hafnium oxide (Pca2$_{1}$), V$_\text{O}$–C$_\text{O}$ center, charge +1, spin 1/2, on the O site with 4 Hf at a mean 2.18 Å and the O site with 4 Hf at a mean 2.18 Å, about C1 symmetry, nucleus: Hf with 6 O at 2.06 to 2.34 Å and 1 C at 2.44 Å, 2.44 Å from the atom with the most spin by HSE06 (remark: this charge is never the stable one; the electron may be partly the host's own; the isotropic part lacks core polarization) → principal ¹⁷⁷Hf hyperfine value (smallest in size) 25.9 MHz, principal ¹⁷⁷Hf hyperfine value (middle in size) 26.6 MHz, principal ¹⁷⁷Hf hyperfine value (largest in size) 48.6 MHz